First-principles data

* c-Ge (Fd-3m) at a substitutional Zn doping level of 6.8×10²⁰ cm⁻³ (atomic fraction 1.56%), periodic array of neutral dopants, at the undoped r2SCAN lattice, no spin-orbit coupling, conduction band edge taken at L: LAK on r2SCAN geometries (remark: not checked against measurements) number of free holes per dopant atom 2
* Zn-doped AlAs (F-43m, 6.8×10²⁰ cm⁻³, 3.12% of Al sites substituted), periodic array of neutral dopants, at the undoped r2SCAN lattice, no spin-orbit coupling: LAK on r2SCAN geometries (remark: not checked against measurements) number of free holes per dopant atom 1